DFT results

compound; theory; remark; r(La-Cl), leaving ligand, reactant geometry [Å]; total Wiberg-Mayer bond index to the leaving ligand; compliance-based force constant of the bond that breaks [N/m]; net Bader charge on the leaving group in the reactant [e]; electronic bond dissociation energy without fragment relaxation [kJ mol⁻¹]
gas-phase reaction LaCl → La + Cl; PBE0-D3(BJ); a ground state's spin is unsure; 2.512; 1.21; 178; -0.70; 513